Calculated properties

G₀W₀@r2SCAN (with r2SCAN's spin-orbit coupling added) gives anti-K2NiF4-type Sr₄Sb₂O a minimum vertical band gap from one-shot GW with spin-orbit coupling of 2.03 eV and a theoretical G₀W₀+SOC gap difference Eg(direct) − Eg(fundamental) of 0.15 eV.
G₀W₀@r2SCAN (with r2SCAN's spin-orbit coupling added) predicts that Hg₄BeTe₅ in I4̄ has a minimum vertical band gap from one-shot GW with spin-orbit coupling of 0.41 eV and a theoretical G₀W₀+SOC gap difference Eg(direct) − Eg(fundamental) of 0.00 eV.
G₀W₀@r2SCAN (with r2SCAN's spin-orbit coupling added) predicts that KSrVO₄ in P2₁2₁2₁ has a minimum vertical band gap from one-shot GW with spin-orbit coupling of 6.61 eV and a theoretical G₀W₀+SOC gap difference Eg(direct) − Eg(fundamental) of 0.01 eV.
G₀W₀@r2SCAN (with r2SCAN's spin-orbit coupling added) gives Li₂ZnBr₄ in Pnma a minimum vertical band gap from one-shot GW with spin-orbit coupling of 6.31 eV and a theoretical G₀W₀+SOC gap difference Eg(direct) − Eg(fundamental) of 0.00 eV.
G₀W₀@r2SCAN (with r2SCAN's spin-orbit coupling added) gives SrAgTeF in P4/nmm a minimum vertical band gap from one-shot GW with spin-orbit coupling of 2.38 eV and a theoretical G₀W₀+SOC gap difference Eg(direct) − Eg(fundamental) of 0.00 eV.
G₀W₀@r2SCAN (with r2SCAN's spin-orbit coupling added) predicts that Zn₅SeS₄ in I4̄m2 has a minimum vertical band gap from one-shot GW with spin-orbit coupling of 3.36 eV and a theoretical G₀W₀+SOC gap difference Eg(direct) − Eg(fundamental) of 0.00 eV.
G₀W₀@r2SCAN (with r2SCAN's spin-orbit coupling added) predicts that ZnGa₂GeN₄ in Pmn2₁ has a minimum vertical band gap from one-shot GW with spin-orbit coupling of 3.41 eV and a theoretical G₀W₀+SOC gap difference Eg(direct) − Eg(fundamental) of 0.00 eV.
G₀W₀@r2SCAN (with r2SCAN's spin-orbit coupling added) predicts that Be2Sn2AsP3 in C2 has a minimum vertical band gap from one-shot GW with spin-orbit coupling of 1.73 eV and a theoretical G₀W₀+SOC gap difference Eg(direct) − Eg(fundamental) of 0.10 eV.
G₀W₀@r2SCAN (with r2SCAN's spin-orbit coupling added) gives LaBi₃Te₆ in P2₁/m a minimum vertical band gap from one-shot GW with spin-orbit coupling of 0.56 eV and a theoretical G₀W₀+SOC gap difference Eg(direct) − Eg(fundamental) of 0.13 eV.
G₀W₀@r2SCAN (with r2SCAN's spin-orbit coupling added) predicts that LaAgTe₂ in P2/m has a minimum vertical band gap from one-shot GW with spin-orbit coupling of 1.74 eV and a theoretical G₀W₀+SOC gap difference Eg(direct) − Eg(fundamental) of 0.43 eV.
G₀W₀@r2SCAN (with r2SCAN's spin-orbit coupling added) gives CsAgTe in Pmma a minimum vertical band gap from one-shot GW with spin-orbit coupling of 2.80 eV and a theoretical G₀W₀+SOC gap difference Eg(direct) − Eg(fundamental) of 0.00 eV.
G₀W₀@r2SCAN gives diamond cubic Si in Fd3̄m a minimum vertical band gap from one-shot GW with spin-orbit coupling of 3.39 eV and a theoretical G₀W₀+SOC gap difference Eg(direct) − Eg(fundamental) of 2.07 eV.